Computed values

YHfO3F in #14; r2SCANh; calculated band gap: 5.9 eV